Compound	Case	Theory	Remark	Result
NASICON-type NaZr2(AsO4)3	absolute temperature 300 K	r²SCAN	-	heat-capacity-weighted relative anharmonic linewidth (% of phonon frequency) 3.9
Fddd TiSi2(010) on I-42d SiO2(101)	-	r2SCAN+rVV10 with HSE06 band edges	this method failed a lab check: a barrier's change between two metals on one substrate	n-type barrier height 2.36 eV; p-type barrier height 5.47 eV